Computed values

* Tl<sub>3</sub>Cr<sub>2</sub>O<sub>8</sub> (space group R-3m, No. 166): r2SCAN+rVV10 magnetic moment 0.00 μB/atom